DFT results

[HSE03] Hf2Ni2Sn (P42/mnm, no. 136), (101) facet, t_film = 9.7 Å: electron work function = 3.8 eV
[MACE-MPA-0 (machine-learned potential)] AlMg4Sc5 (P4/mmm, no. 123): incompressibility = 55 GPa